{"formula": "freestanding (-101)-oriented monoclinic ZrO2 (P21/c) thin film with a thickness of 8 cation layers", "case": "added O coverage of 1 per 35 Å² on each face, bound as peroxide", "xc": "r2SCAN+rVV10", "remark": "not checked against measurements", "surface energy σ (mean of both faces, relative to the crystal and free O2 at 0 K) [J/m2]": 1.73, "energy with respect to the bulk monoclinic (P21/c) phase and isolated O2 at 0 K [meV per cation]": 478.2, "ΔE per O added as peroxide (from bare film + O2, ΔE < 0 favourable) [eV]": 0.173, "abs. face-to-face vacuum-level offset [eV]": 1.13, "ionization energy shift with respect to the bare film (referenced to the bulk band edge, average of both faces) [eV]": 0.96}
{"formula": "a free-standing (100) film of 8 cation layers cut from polar orthorhombic (Pca21) HfO2", "case": "polar axis c, bare", "xc": "PBEsol on r2SCAN+rVV10 geometries", "remark": "not checked against measurements", "surface energy σ (mean of both faces) [J/m2]": 1.64, "ΔE_tot w.r.t. the bulk P21/c phase [meV per cation]": 382.8, "total energy of the corresponding bulk phase relative to the bulk m-phase (P21/c) [meV per cation]": 60.0, "abs. face-to-face vacuum-level offset [eV]": 0.00}
{"formula": "a free-standing (100) film of 3 cation layers cut from antipolar orthorhombic (Pbca) Hf0.5Zr0.5O2", "case": "indexed on a 10.0 × 5.2 × 5.1 Å cell, Hf and Zr in alternate planes, bare", "xc": "LDA on r2SCAN+rVV10 geometries", "remark": "not checked against measurements; it may have no barrier to the lower form; only metastable", "surface energy σ (mean of both faces) [J/m2]": 2.36, "ΔE_tot w.r.t. the bulk P21/c phase [meV per cation]": 1331.5, "abs. face-to-face vacuum-level offset [eV]": 0.20}